- CuAlTe2 [I-42d], +1.5% biaxial strain in the (001) plane: DFT (PBEsol) electron band mass 0.10 m₀